Crystal  Case  Theory  Remark  Result
O-vacancy defect near the interface between SiO2 and Si(001)  0.5 Å into the amorphous SiO2 from interface 1  DFT-HSE06  one site in one model; a metastable level; this method missed its lab check  energy of the +2/+1 charge transition level above the valence-band maximum of silicon 0.20 eV
a Si vacancy near the interface of Si2N2O on Si(001)  9.0 Å into the Si from interface 2, at a site bonded to 4 Si  TASK  one site in one model; one charge is only metastable; a nearby site is lower; a lower state of another sort isn't counted; a broken-symmetry spin state; the same calculation in HSE06 missed its lab check  energy of the +1/0 charge transition level above the valence-band maximum of silicon -0.14 eV